* BaGa2Se4 in No. 97: r²SCAN+rVV10 shifted to the HSE06 gap n⊥c (λ = 589 nm) 2.43, refractive index along the c axis at 589 nm 2.62
* HfZrTiNi3PdAs4 in No. 6: r2SCAN meta-GGA occupation n_5d per Hf atom 3.2, centre of gravity of the occupied Hf 5d states with respect to the Fermi energy -3.41 eV, occupation n_4d per Zr atom 3.2, centre of gravity of the occupied Zr 4d states with respect to the Fermi energy -3.05 eV, occupation n_3d per Ti atom 2.9, centre of gravity of the occupied Ti 3d states with respect to the Fermi energy -2.27 eV
* Mg2Pd7Sb2 in No. 44, 121Sb Mössbauer spectrum: r2SCAN meta-GGA isomeric shift of Sb referred to InSb 1.89 mm/s, Sb quadrupole coupling constant -2.00 mm/s, zz component of the Sb electric-field-gradient tensor in its principal axis system 4.57 ×10²¹ V/m², EFG asymmetry parameter η at the Sb site 0.72
* Am3SbO3 in No. 12, 121Sb Mössbauer spectrum: r2SCAN meta-GGA isomeric shift of Sb referred to InSb 0.35 mm/s, Sb quadrupole coupling constant -8.71 mm/s, zz component of the Sb electric-field-gradient tensor in its principal axis system 19.9 ×10²¹ V/m², EFG asymmetry parameter η at the Sb site 0.36
* CaYPd2 in P4/mmm: r2SCAN meta-GGA optical dielectric constant (real part, 633 nm) -9.5, ε″(633 nm) 8.4
* Ni4Cu4Zn in No. 139: r2SCAN meta-GGA bare plasma frequency ωpl 4.04 eV, square root of the mean-square Fermi velocity 3.49 ×10⁵ m/s, product of resistivity and mean free path 12.1 ×10⁻¹⁶ Ω m², minimum plasma frequency 3.38 eV, maximum Drude plasma frequency 4.33 eV, best-axis ρλ 11.1 ×10⁻¹⁶ Ω m²
* Ag2HgGeTe2Se2 in Fmm2: r²SCAN+rVV10 occupation n_4p per Ge atom 2.3, occupation n_5s per Te atom 1.8, centre of gravity of the occupied Te 5s states with respect to the Fermi energy -11.52 eV, occupation n_5p per Te atom 4.5, centre of gravity of the occupied Te 5p states with respect to the Fermi energy -2.84 eV, occupation n_4p per Se atom 4.7
* Ag2MoCl6 in No. 2: r²SCAN+U+rVV10 occupation n_4d per Ag atom 9.9, VBM-referenced center of mass of the occupied Ag 4d partial DOS -1.86 eV, occupation n_4d per Mo atom 4.4, occupation n_3p per Cl atom 5.4, VBM-referenced center of mass of the occupied Cl 3p partial DOS -2.90 eV